Relaxed structures from a DFT study of the Si vacancy on Si-terminated ThSi2-type LaSi2(101)

They can include metastable forms and reference structures, such as a clean host or a free molecule. Learned potentials proposed many of the starting structures, and made any amorphous part.

A slab (La60Si131), relaxed in r2SCAN with the first 72 atoms held:
191
Lattice="13.1292 -14.378 0 13.1292 14.378 0 0 0 25" pbc="T T F"
La 8.753 -7.786 6.5
La 13.129 -7.786 6.5
La 17.506 -7.786 6.5
La 2.188 -0.597 6.5
La 6.565 -0.597 6.5
La 10.941 -0.597 6.5
La 15.317 -0.597 6.5
La 19.694 -0.597 6.5
La 24.07 -0.597 6.5
La 8.753 6.592 6.5
La 13.129 6.592 6.5
La 17.506 6.592 6.5
Si 13.129 -12.826 7.187
Si 6.565 -5.637 7.187
Si 10.941 -5.637 7.187
Si 15.317 -5.637 7.187
Si 19.694 -5.637 7.187
Si 4.376 1.552 7.187
Si 8.753 1.552 7.187
Si 13.129 1.552 7.187
Si 17.506 1.552 7.187
Si 21.882 1.552 7.187
Si 10.941 8.741 7.187
Si 15.317 8.741 7.187
Si 13.129 -10.602 7.898
Si 6.565 -3.413 7.898
Si 10.941 -3.413 7.898
Si 15.317 -3.413 7.898
Si 19.694 -3.413 7.898
Si 4.376 3.776 7.898
Si 8.753 3.776 7.898
Si 13.129 3.776 7.898
Si 17.506 3.776 7.898
Si 21.882 3.776 7.898
Si 10.941 10.965 7.898
Si 15.317 10.965 7.898
Si 10.941 -9.565 8.229
Si 15.317 -9.565 8.229
Si 4.376 -2.376 8.229
Si 8.753 -2.376 8.229
Si 13.129 -2.376 8.229
Si 17.506 -2.376 8.229
Si 21.882 -2.376 8.229
Si 6.565 4.814 8.229
Si 10.941 4.814 8.229
Si 15.317 4.814 8.229
Si 19.694 4.814 8.229
Si 13.129 12.002 8.229
Si 10.941 -7.34 8.94
Si 15.317 -7.34 8.94
Si 4.376 -0.151 8.94
Si 8.753 -0.151 8.94
Si 13.129 -0.151 8.94
Si 17.506 -0.151 8.94
Si 21.882 -0.151 8.94
Si 6.565 7.038 8.94
Si 10.941 7.038 8.94
Si 15.317 7.038 8.94
Si 19.694 7.038 8.94
Si 13.129 14.227 8.94
La 8.753 -5.191 9.627
La 13.129 -5.191 9.627
La 17.506 -5.191 9.627
La 2.188 1.998 9.627
La 6.565 1.998 9.627
La 10.941 1.998 9.627
La 15.317 1.998 9.627
La 19.694 1.998 9.627
La 24.07 1.998 9.627
La 8.753 9.187 9.627
La 13.129 9.187 9.627
La 17.506 9.187 9.627
La 8.741 -9.076 10.63
La 13.126 -9.091 10.639
La 17.509 -9.091 10.639
La 6.565 -1.883 10.633
La 10.955 -1.899 10.628
La 15.317 -1.904 10.63
La 19.679 -1.899 10.628
La 24.07 -1.883 10.633
La 8.765 5.302 10.63
La 13.136 5.309 10.628
La 17.498 5.309 10.628
La 2.188 -1.87 10.65
Si 13.146 -14.074 11.339
Si 6.556 -6.876 11.309
Si 10.94 -6.898 11.308
Si 15.317 -6.916 11.327
Si 19.695 -6.898 11.308
Si 4.359 0.304 11.339
Si 8.778 0.293 11.296
Si 13.14 0.291 11.305
Si 17.494 0.291 11.305
Si 21.856 0.294 11.296
Si 10.949 7.502 11.309
Si 15.317 7.518 11.312
Si 8.792 2.516 12.035
Si 13.143 2.516 12.041
Si 17.492 2.516 12.041
Si 21.843 2.516 12.035
Si 13.113 -11.864 12.075
Si 6.556 -4.655 12.059
Si 10.948 -4.686 12.052
Si 15.317 -4.699 12.061
Si 19.687 -4.686 12.052
Si 4.393 2.514 12.075
Si 10.95 9.723 12.059
Si 15.317 9.738 12.083
Si 10.906 -10.866 12.358
Si 15.317 -10.895 12.44
Si 8.763 -3.676 12.353
Si 13.137 -3.687 12.368
Si 17.497 -3.687 12.368
Si 21.871 -3.675 12.353
Si 4.369 -3.622 12.372
Si 6.599 3.512 12.358
Si 10.969 3.533 12.354
Si 15.317 3.54 12.352
Si 19.666 3.533 12.354
Si 13.136 10.755 12.372
Si 15.317 -8.661 13.029
Si 10.901 -8.64 13.004
Si 8.803 -1.454 13.001
Si 13.147 -1.459 13.008
Si 17.487 -1.459 13.008
Si 21.832 -1.454 13
Si 6.605 5.738 13.004
Si 10.969 5.762 13.005
Si 15.317 5.77 13.006
Si 19.666 5.762 13.005
Si 4.364 -1.396 13.068
Si 13.142 12.982 13.067
La 8.735 -6.497 13.698
La 13.12 -6.536 13.709
La 17.515 -6.535 13.709
La 6.657 0.672 13.656
La 10.986 0.686 13.678
La 15.317 0.686 13.683
La 19.649 0.686 13.678
La 23.978 0.672 13.656
La 8.771 7.881 13.698
La 13.137 7.907 13.7
La 17.498 7.907 13.7
La 2.188 0.777 13.96
La 12.985 -10.329 14.816
La 10.97 -3.164 14.832
La 15.317 -3.179 14.847
La 19.665 -3.164 14.832
La 6.589 -3.129 14.834
La 4.52 4.049 14.816
La 8.829 4.058 14.814
La 13.157 4.064 14.812
La 17.478 4.064 14.812
La 21.806 4.057 14.815
La 10.917 11.249 14.834
La 15.317 11.303 14.877
Si 10.877 -8.204 15.344
Si 8.806 -1.028 15.338
Si 13.148 -1.027 15.345
Si 17.486 -1.027 15.345
Si 21.828 -1.028 15.338
Si 6.628 6.174 15.344
Si 10.979 6.202 15.345
Si 15.317 6.215 15.342
Si 19.656 6.202 15.345
Si 15.317 -8.289 15.386
Si 4.463 -0.956 15.4
Si 13.042 13.422 15.4
Si 12.772 -13.11 16
Si 4.734 1.268 16.001
Si 15.317 -6.067 16.09
Si 6.557 -5.981 16.094
Si 10.935 -6.015 16.102
Si 19.7 -6.015 16.102
Si 8.926 1.154 16.089
Si 13.172 1.166 16.091
Si 17.463 1.166 16.091
Si 21.709 1.154 16.09
Si 10.948 8.397 16.094
Si 15.317 8.422 16.079
Si 6.803 2.259 16.332
Si 23.832 2.258 16.332
Si 8.757 -4.905 16.352
Si 13.139 -4.949 16.36
Si 17.496 -4.949 16.36
Si 11.041 2.301 16.363
Si 15.317 2.313 16.355
Si 19.593 2.301 16.363
Si 8.749 9.473 16.352
Si 13.133 9.507 16.355
Si 17.502 9.507 16.355

A slab (La60Si131), relaxed in r2SCAN with the first 72 atoms held:
191
Lattice="13.1292 -14.378 0 13.1292 14.378 0 0 0 25" pbc="T T F"
La 8.753 -7.786 6.5
La 13.129 -7.786 6.5
La 17.506 -7.786 6.5
La 2.188 -0.597 6.5
La 6.565 -0.597 6.5
La 10.941 -0.597 6.5
La 15.317 -0.597 6.5
La 19.694 -0.597 6.5
La 24.07 -0.597 6.5
La 8.753 6.592 6.5
La 13.129 6.592 6.5
La 17.506 6.592 6.5
Si 13.129 -12.826 7.187
Si 6.565 -5.637 7.187
Si 10.941 -5.637 7.187
Si 15.317 -5.637 7.187
Si 19.694 -5.637 7.187
Si 4.376 1.552 7.187
Si 8.753 1.552 7.187
Si 13.129 1.552 7.187
Si 17.506 1.552 7.187
Si 21.882 1.552 7.187
Si 10.941 8.741 7.187
Si 15.317 8.741 7.187
Si 13.129 -10.602 7.898
Si 6.565 -3.413 7.898
Si 10.941 -3.413 7.898
Si 15.317 -3.413 7.898
Si 19.694 -3.413 7.898
Si 4.376 3.776 7.898
Si 8.753 3.776 7.898
Si 13.129 3.776 7.898
Si 17.506 3.776 7.898
Si 21.882 3.776 7.898
Si 10.941 10.965 7.898
Si 15.317 10.965 7.898
Si 10.941 -9.565 8.229
Si 15.317 -9.565 8.229
Si 4.376 -2.376 8.229
Si 8.753 -2.376 8.229
Si 13.129 -2.376 8.229
Si 17.506 -2.376 8.229
Si 21.882 -2.376 8.229
Si 6.565 4.814 8.229
Si 10.941 4.814 8.229
Si 15.317 4.814 8.229
Si 19.694 4.814 8.229
Si 13.129 12.002 8.229
Si 10.941 -7.34 8.94
Si 15.317 -7.34 8.94
Si 4.376 -0.151 8.94
Si 8.753 -0.151 8.94
Si 13.129 -0.151 8.94
Si 17.506 -0.151 8.94
Si 21.882 -0.151 8.94
Si 6.565 7.038 8.94
Si 10.941 7.038 8.94
Si 15.317 7.038 8.94
Si 19.694 7.038 8.94
Si 13.129 14.227 8.94
La 8.753 -5.191 9.627
La 13.129 -5.191 9.627
La 17.506 -5.191 9.627
La 2.188 1.998 9.627
La 6.565 1.998 9.627
La 10.941 1.998 9.627
La 15.317 1.998 9.627
La 19.694 1.998 9.627
La 24.07 1.998 9.627
La 8.753 9.187 9.627
La 13.129 9.187 9.627
La 17.506 9.187 9.627
La 8.74 -9.071 10.628
La 13.121 -9.089 10.639
La 17.504 -9.089 10.638
La 6.575 -1.88 10.628
La 10.942 -1.896 10.646
La 15.323 -1.907 10.63
La 19.681 -1.907 10.627
La 24.067 -1.889 10.633
La 8.763 5.303 10.627
La 13.139 5.304 10.629
La 17.506 5.31 10.625
La 2.185 -1.874 10.656
Si 13.14 -14.08 11.334
Si 6.558 -6.866 11.311
Si 10.935 -6.877 11.311
Si 15.312 -6.911 11.323
Si 19.693 -6.902 11.319
Si 4.363 0.316 11.326
Si 8.765 0.295 11.306
Si 13.141 0.287 11.302
Si 17.502 0.287 11.302
Si 21.857 0.289 11.295
Si 10.95 7.497 11.306
Si 15.32 7.513 11.31
Si 4.371 2.533 12.049
Si 8.796 2.524 12.015
Si 13.155 2.505 12.038
Si 17.502 2.513 12.033
Si 21.847 2.514 12.029
Si 13.098 -11.868 12.061
Si 10.923 -4.659 12.079
Si 15.308 -4.696 12.058
Si 19.685 -4.692 12.058
Si 6.558 -4.642 12.066
Si 10.946 9.713 12.055
Si 15.316 9.735 12.071
Si 10.901 -10.859 12.356
Si 15.288 -10.896 12.429
Si 13.126 -3.684 12.376
Si 17.497 -3.694 12.369
Si 21.871 -3.687 12.36
Si 4.373 -3.627 12.378
Si 8.736 -3.633 12.383
Si 6.593 3.53 12.362
Si 10.984 3.522 12.353
Si 15.331 3.534 12.354
Si 19.675 3.536 12.355
Si 13.126 10.745 12.364
Si 15.291 -8.658 13.019
Si 10.895 -8.627 12.996
Si 13.159 -1.46 13.011
Si 17.503 -1.466 13.003
Si 21.832 -1.463 12.998
Si 4.394 -1.395 13.048
Si 6.595 5.738 13.01
Si 10.982 5.749 12.994
Si 15.33 5.768 12.998
Si 19.674 5.768 13.002
Si 8.758 -1.405 13.085
Si 13.121 12.969 13.055
La 23.975 0.669 13.649
La 6.636 0.775 13.642
La 8.73 -6.482 13.694
La 13.108 -6.518 13.705
La 17.499 -6.531 13.706
La 11.005 0.687 13.67
La 15.345 0.676 13.676
La 19.661 0.683 13.669
La 8.772 7.864 13.697
La 13.141 7.897 13.693
La 17.501 7.909 13.694
La 2.154 0.754 13.914
La 4.407 4.061 14.742
La 12.97 -10.326 14.805
La 15.319 -3.18 14.842
La 19.67 -3.187 14.841
La 8.896 4.05 14.787
La 13.199 4.063 14.812
La 17.507 4.066 14.799
La 21.815 4.062 14.81
La 10.91 11.235 14.834
La 15.288 11.28 14.846
La 6.567 -3.108 14.906
La 10.889 -3.108 14.883
Si 10.874 -8.183 15.335
Si 13.134 -1.034 15.348
Si 17.501 -1.04 15.339
Si 21.829 -1.038 15.335
Si 10.998 6.186 15.335
Si 15.344 6.214 15.337
Si 19.667 6.203 15.345
Si 15.286 -8.278 15.379
Si 4.347 -0.949 15.429
Si 6.598 6.103 15.369
Si 13.038 13.414 15.387
Si 8.593 -0.87 15.537
Si 12.783 -13.113 15.982
Si 4.826 1.268 16.039
Si 15.308 -6.06 16.096
Si 19.692 -6.063 16.095
Si 6.543 -5.973 16.069
Si 10.924 -5.981 16.077
Si 13.322 1.148 16.102
Si 21.728 1.149 16.08
Si 17.519 1.155 16.08
Si 9.112 1.339 16.099
Si 10.944 8.377 16.096
Si 15.312 8.418 16.072
Si 13.122 -4.921 16.349
Si 23.845 2.257 16.327
Si 13.12 9.495 16.35
Si 17.499 -4.969 16.37
Si 8.74 -4.902 16.361
Si 11.221 2.254 16.351
Si 15.414 2.298 16.364
Si 19.628 2.301 16.36
Si 8.741 9.437 16.36
Si 17.48 9.508 16.359
Si 6.369 -0.426 16.611

A slab (La60Si131), relaxed in r2SCAN with the first 72 atoms held:
191
Lattice="13.1292 -14.378 0 13.1292 14.378 0 0 0 25" pbc="T T F"
La 8.753 -7.786 6.5
La 13.129 -7.786 6.5
La 17.506 -7.786 6.5
La 2.188 -0.597 6.5
La 6.565 -0.597 6.5
La 10.941 -0.597 6.5
La 15.317 -0.597 6.5
La 19.694 -0.597 6.5
La 24.07 -0.597 6.5
La 8.753 6.592 6.5
La 13.129 6.592 6.5
La 17.506 6.592 6.5
Si 13.129 -12.826 7.187
Si 6.565 -5.637 7.187
Si 10.941 -5.637 7.187
Si 15.317 -5.637 7.187
Si 19.694 -5.637 7.187
Si 4.376 1.552 7.187
Si 8.753 1.552 7.187
Si 13.129 1.552 7.187
Si 17.506 1.552 7.187
Si 21.882 1.552 7.187
Si 10.941 8.741 7.187
Si 15.317 8.741 7.187
Si 13.129 -10.602 7.898
Si 6.565 -3.413 7.898
Si 10.941 -3.413 7.898
Si 15.317 -3.413 7.898
Si 19.694 -3.413 7.898
Si 4.376 3.776 7.898
Si 8.753 3.776 7.898
Si 13.129 3.776 7.898
Si 17.506 3.776 7.898
Si 21.882 3.776 7.898
Si 10.941 10.965 7.898
Si 15.317 10.965 7.898
Si 10.941 -9.565 8.229
Si 15.317 -9.565 8.229
Si 4.376 -2.376 8.229
Si 8.753 -2.376 8.229
Si 13.129 -2.376 8.229
Si 17.506 -2.376 8.229
Si 21.882 -2.376 8.229
Si 6.565 4.814 8.229
Si 10.941 4.814 8.229
Si 15.317 4.814 8.229
Si 19.694 4.814 8.229
Si 13.129 12.002 8.229
Si 10.941 -7.34 8.94
Si 15.317 -7.34 8.94
Si 4.376 -0.151 8.94
Si 8.753 -0.151 8.94
Si 13.129 -0.151 8.94
Si 17.506 -0.151 8.94
Si 21.882 -0.151 8.94
Si 6.565 7.038 8.94
Si 10.941 7.038 8.94
Si 15.317 7.038 8.94
Si 19.694 7.038 8.94
Si 13.129 14.227 8.94
La 8.753 -5.191 9.627
La 13.129 -5.191 9.627
La 17.506 -5.191 9.627
La 2.188 1.998 9.627
La 6.565 1.998 9.627
La 10.941 1.998 9.627
La 15.317 1.998 9.627
La 19.694 1.998 9.627
La 24.07 1.998 9.627
La 8.753 9.187 9.627
La 13.129 9.187 9.627
La 17.506 9.187 9.627
La 13.117 -9.059 10.63
La 17.512 -9.092 10.63
La 8.753 -9.043 10.646
La 2.157 -1.892 10.625
La 6.555 -1.894 10.648
La 10.95 -1.894 10.648
La 15.348 -1.892 10.625
La 19.71 -1.895 10.625
La 24.054 -1.895 10.625
La 8.753 5.257 10.645
La 13.122 5.286 10.63
La 17.517 5.319 10.63
Si 13.096 -14.066 11.301
Si 15.343 -6.889 11.294
Si 19.708 -6.928 11.312
Si 6.586 -6.844 11.341
Si 10.919 -6.844 11.341
Si 4.338 0.291 11.3
Si 8.753 0.262 11.332
Si 13.168 0.291 11.3
Si 17.539 0.312 11.301
Si 21.882 0.325 11.305
Si 10.927 7.45 11.312
Si 15.292 7.489 11.294
Si 13.087 -11.835 12.041
Si 15.364 -4.671 12.037
Si 19.716 -4.704 12.04
Si 4.355 2.504 12.047
Si 13.151 2.504 12.046
Si 17.548 2.543 12.041
Si 10.918 9.674 12.04
Si 15.271 9.707 12.037
Si 6.563 -4.628 12.106
Si 10.942 -4.628 12.106
Si 8.753 2.457 12.126
Si 21.882 2.558 12.066
Si 15.292 -10.855 12.35
Si 10.916 -10.779 12.368
Si 4.337 -3.659 12.363
Si 13.169 -3.659 12.363
Si 17.555 -3.675 12.357
Si 21.882 -3.674 12.365
Si 6.564 3.466 12.394
Si 10.942 3.466 12.394
Si 15.343 3.523 12.35
Si 19.719 3.599 12.368
Si 13.079 10.703 12.357
Si 8.753 -3.637 12.467
Si 15.341 -8.63 12.989
Si 4.259 -1.438 13.009
Si 13.247 -1.438 13.009
Si 17.576 -1.438 12.992
Si 21.882 -1.436 12.996
Si 6.589 5.682 13.027
Si 10.917 5.682 13.026
Si 15.293 5.748 12.989
Si 13.059 12.94 12.992
Si 10.911 -8.543 13.055
Si 8.753 -1.418 13.131
Si 19.723 5.835 13.055
La 13.218 -6.487 13.649
La 17.417 7.891 13.649
La 17.559 -6.535 13.683
La 2.084 0.71 13.672
La 6.439 0.661 13.667
La 11.067 0.661 13.666
La 15.422 0.71 13.672
La 19.729 0.728 13.672
La 24.035 0.728 13.672
La 8.753 7.815 13.684
La 13.075 7.844 13.683
La 8.752 -6.346 13.952
La 13.091 -10.287 14.807
La 19.745 -3.173 14.822
La 15.446 -3.14 14.806
La 4.334 4.016 14.823
La 13.171 4.016 14.823
La 17.543 4.09 14.807
La 10.89 11.205 14.822
La 15.189 11.238 14.806
La 6.37 -2.999 14.852
La 11.136 -2.999 14.853
La 21.882 4.151 14.857
La 8.752 3.701 15.073
Si 15.337 -8.212 15.33
Si 4.192 -0.997 15.339
Si 13.315 -0.998 15.339
Si 17.599 -1.002 15.33
Si 21.882 -0.993 15.333
Si 15.297 6.166 15.33
Si 13.036 13.376 15.33
Si 11.011 -8.073 15.386
Si 6.639 6.05 15.362
Si 10.867 6.05 15.362
Si 19.623 6.305 15.386
Si 6.215 -5.827 15.962
Si 11.29 -5.827 15.961
Si 13.005 -13.195 16.093
Si 19.747 -6.113 16.087
Si 15.487 -6.037 16.089
Si 17.629 1.182 16.093
Si 21.882 1.211 16.067
Si 10.888 8.265 16.087
Si 15.148 8.342 16.089
Si 4.052 1.165 16.167
Si 13.453 1.165 16.167
Si 13.375 -4.883 16.317
Si 17.259 9.496 16.317
Si 15.121 -12.06 16.395
Si 17.632 -4.942 16.375
Si 7.613 0.398 16.411
Si 9.892 0.395 16.409
Si 15.513 2.318 16.395
Si 19.749 2.351 16.358
Si 24.015 2.351 16.358
Si 8.753 9.421 16.363
Si 13.003 9.437 16.375
Si 6.163 2.2 16.553
Si 11.341 2.197 16.553

A slab (La60Si131), relaxed in r2SCAN with the first 72 atoms held:
191
Lattice="13.1292 -14.378 0 13.1292 14.378 0 0 0 25" pbc="T T F"
La 8.753 -7.786 6.5
La 13.129 -7.786 6.5
La 17.506 -7.786 6.5
La 2.188 -0.597 6.5
La 6.565 -0.597 6.5
La 10.941 -0.597 6.5
La 15.317 -0.597 6.5
La 19.694 -0.597 6.5
La 24.07 -0.597 6.5
La 8.753 6.592 6.5
La 13.129 6.592 6.5
La 17.506 6.592 6.5
Si 13.129 -12.826 7.187
Si 6.565 -5.637 7.187
Si 10.941 -5.637 7.187
Si 15.317 -5.637 7.187
Si 19.694 -5.637 7.187
Si 4.376 1.552 7.187
Si 8.753 1.552 7.187
Si 13.129 1.552 7.187
Si 17.506 1.552 7.187
Si 21.882 1.552 7.187
Si 10.941 8.741 7.187
Si 15.317 8.741 7.187
Si 13.129 -10.602 7.898
Si 6.565 -3.413 7.898
Si 10.941 -3.413 7.898
Si 15.317 -3.413 7.898
Si 19.694 -3.413 7.898
Si 4.376 3.776 7.898
Si 8.753 3.776 7.898
Si 13.129 3.776 7.898
Si 17.506 3.776 7.898
Si 21.882 3.776 7.898
Si 10.941 10.965 7.898
Si 15.317 10.965 7.898
Si 10.941 -9.565 8.229
Si 15.317 -9.565 8.229
Si 4.376 -2.376 8.229
Si 8.753 -2.376 8.229
Si 13.129 -2.376 8.229
Si 17.506 -2.376 8.229
Si 21.882 -2.376 8.229
Si 6.565 4.814 8.229
Si 10.941 4.814 8.229
Si 15.317 4.814 8.229
Si 19.694 4.814 8.229
Si 13.129 12.002 8.229
Si 10.941 -7.34 8.94
Si 15.317 -7.34 8.94
Si 4.376 -0.151 8.94
Si 8.753 -0.151 8.94
Si 13.129 -0.151 8.94
Si 17.506 -0.151 8.94
Si 21.882 -0.151 8.94
Si 6.565 7.038 8.94
Si 10.941 7.038 8.94
Si 15.317 7.038 8.94
Si 19.694 7.038 8.94
Si 13.129 14.227 8.94
La 8.753 -5.191 9.627
La 13.129 -5.191 9.627
La 17.506 -5.191 9.627
La 2.188 1.998 9.627
La 6.565 1.998 9.627
La 10.941 1.998 9.627
La 15.317 1.998 9.627
La 19.694 1.998 9.627
La 24.07 1.998 9.627
La 8.753 9.187 9.627
La 13.129 9.187 9.627
La 17.506 9.187 9.627
La 8.739 -9.065 10.627
La 13.123 -9.078 10.632
La 2.18 -1.874 10.639
La 6.573 -1.878 10.633
La 10.963 -1.89 10.63
La 15.327 -1.9 10.63
La 19.689 -1.9 10.631
La 24.056 -1.891 10.628
La 8.753 5.295 10.636
La 13.135 5.307 10.632
La 17.508 5.309 10.626
La 17.505 -9.112 10.655
Si 13.105 -14.071 11.307
Si 6.557 -6.856 11.309
Si 10.936 -6.879 11.306
Si 15.323 -6.916 11.318
Si 19.686 -6.917 11.323
Si 4.382 0.29 11.339
Si 8.785 0.315 11.291
Si 13.159 0.299 11.304
Si 17.506 0.295 11.307
Si 21.864 0.3 11.307
Si 10.939 7.491 11.307
Si 15.319 7.512 11.31
Si 10.949 -4.662 12.047
Si 15.327 -4.697 12.05
Si 13.16 2.521 12.048
Si 17.508 2.522 12.044
Si 21.855 2.523 12.048
Si 13.11 -11.861 12.056
Si 19.689 -4.697 12.057
Si 6.556 -4.633 12.082
Si 8.779 2.516 12.056
Si 10.935 9.704 12.055
Si 15.326 9.741 12.054
Si 4.377 2.478 12.154
Si 10.901 -10.839 12.344
Si 13.115 10.722 12.344
Si 15.302 -10.874 12.373
Si 8.757 -3.659 12.355
Si 13.152 -3.671 12.361
Si 17.508 -3.686 12.372
Si 21.869 -3.677 12.365
Si 4.383 -3.615 12.356
Si 6.573 3.506 12.362
Si 10.972 3.531 12.352
Si 15.338 3.544 12.363
Si 19.676 3.554 12.357
Si 15.313 -8.663 13.035
Si 10.909 -8.612 13.001
Si 17.511 -1.455 13.008
Si 8.803 -1.43 12.972
Si 13.175 -1.446 13.008
Si 21.857 -1.45 13.008
Si 6.557 5.707 13.041
Si 10.961 5.753 13.008
Si 15.335 5.775 13.008
Si 19.677 5.784 13.009
Si 13.072 12.941 13.008
Si 4.381 -1.417 13.119
La 6.697 0.707 13.642
La 8.739 -6.462 13.69
La 13.135 -6.517 13.7
La 17.502 -6.544 13.71
La 2.091 0.707 13.687
La 11.018 0.705 13.682
La 15.35 0.697 13.686
La 19.676 0.694 13.68
La 24.019 0.7 13.69
La 8.746 7.856 13.7
La 13.131 7.895 13.686
La 17.503 7.927 13.68
La 12.992 -10.274 14.789
La 15.34 -3.167 14.835
La 19.685 -3.169 14.841
La 10.99 -3.138 14.81
La 8.835 4.04 14.825
La 13.177 4.072 14.819
La 17.512 4.085 14.822
La 21.818 4.09 14.808
La 10.917 11.247 14.828
La 15.264 11.273 14.786
La 6.625 -3.011 14.908
La 4.32 3.901 14.99
Si 10.871 -8.155 15.346
Si 8.916 -0.961 15.323
Si 13.169 -1.016 15.349
Si 17.512 -1.02 15.348
Si 21.852 -1.013 15.345
Si 10.966 6.193 15.346
Si 13.128 13.414 15.336
Si 15.315 -8.267 15.376
Si 6.54 6.091 15.384
Si 15.334 6.234 15.351
Si 19.671 6.257 15.351
Si 6.553 -5.885 16.02
Si 15.32 8.458 16.04
Si 12.914 -13.134 16.106
Si 19.688 -6.061 16.091
Si 10.932 -5.962 16.079
Si 15.328 -6.05 16.092
Si 13.271 1.167 16.112
Si 17.522 1.179 16.081
Si 21.795 1.185 16.08
Si 10.937 8.392 16.079
Si 14.946 -12.079 16.244
Si 9.082 1.218 16.158
Si 13.157 -4.923 16.345
Si 4.367 -4.779 16.279
Si 8.756 -4.833 16.325
Si 13.12 9.519 16.315
Si 17.515 -4.955 16.367
Si 6.898 2.083 16.356
Si 15.384 2.32 16.374
Si 19.66 2.323 16.353
Si 23.898 2.337 16.371
Si 8.732 9.444 16.357
Si 11.165 2.325 16.45
Si 7.145 -0.241 16.779
